Crystal & Symmetry & Method & min. optical phonon freq. at Γ (imag. as negative) [cm^-1] \\
\hline
monoclinic tantalum cadmium chloride (Ta2CdCl6) & C2/m, monoclinic & rVV10 & 14.13 \\